crystal & symmetry & case & functional & remark & result & measured \\
\hline
ZrWS4 & P2/m & - & r2SCAN+rVV10 & - & calculated band gap 0.00 eV & - \\
Nb2Fe3Co & P63/mmc & at 4 GPa & GAM & doubtful & average volume per atom 13.5 Å³/atom & - \\
tetragonal Sc2FeGe4Sn2 & I4/mmm & - & r2SCAN & without LO-TO splitting & highest-frequency Γ mode without LO–TO splitting 253 cm^-1 & - \\
orthorhombic Ga3AlAsBi3 & Pmm2 & - & PBEsol & - & elastic-constant Debye temperature TD 204.0 K & - \\
trigonal CsKZn2P2 & P-3m1 & - & PBEsol+D3 & - & hole effective mass mh* harmonically averaged over directions 0.197 m_0 & - \\
ZrRuSi & Pnma & - & r2SCAN & - & unit-cell parameter a 6.508 angstrom; b-axis length 4.095 angstrom; c-axis lattice parameter 7.266 angstrom; mass density 7.561 g/cm^3; average nearest-neighbor distance 2.569 angstrom; shortest interatomic distance involving Ru 2.436 angstrom & - \\
tetragonal Mg2Pt9Ir & P4/mmm & - & HSE06 & doubtful & magnetic moment per atom 0.33 μB per atom & - \\
zinc-blende SiGe & - & - & MGGAC & - & calculated Eg (direct) 3.211 eV & - \\
orthorhombic PbSnMgSe3 & Imm2 & - & evGW0@r2SCAN & - & calculated band gap 0.82 eV & - \\
tetragonal Ru13Ir3 & P4/mmm & on the lattice of Fe13Ir3 & PBEsol & - & calculated band gap 0.00 eV & - \\
ZnSe & P63mc & -2.4% uniaxial strain along [11-20], other dimensions held & HSE06 & - & calculated band gap 2.53 eV & unstrained ZnSe (F-43m): band gap 2.58 eV (298 K, direct) \\
C46H26Br6N8O12 & P-1 & at 1 GPa & SOGGA & - & calculated band gap 1.26 eV & - \\